Task: estimate the PBEsol result for Mg6Cd2S7Se [Cm].
Answer: orientationally averaged effective hole mass (harmonic average) 0.598 m_0